Calculated properties

With ωB97X-D3(BJ), we obtain for gaseous NiCl2(cod)⁺ (doublet, rearranged, cation of: dichloro(1,5-cyclooctadiene)nickel) a shortest Ni-Cl distance of 2.082 Å and a shortest Ni-C distance of 1.990 Å.